Within DFT-r2SCAN, a two-dimensional structure of GeSSe is found to have a calculated smallest direct gap of 1.009 eV.
Within DFT-PBE, Pr2Ni17Si9 in Fmmm is found to have a volume of 12.6 Å³ per atom.
Ti2PbSrO6 in I-42m, No. 121 was studied in WC, where its calculated band gap equals 1.85 eV. When Pb0.5Sr0.5TiO3 (alloy) is measured, the optical gap is 3.55 eV (film).
Sn2LaLiO6 in Fm-3m, No. 225 was studied in MACE-MPA-0+D3(BJ) (machine-learned potential) (remark: without LO-TO splitting), where its highest zone-center phonon frequency equals 847 cm⁻¹.